Q: What does r2SCAN give for cerium neodymium promethium nitride (Ce$_3$Nd$_4$PmN$_8$) in R$\bar{3}$m, #166?
A: The net moment without the 4f moments of Nd and Pm is 0.00 μB per formula unit.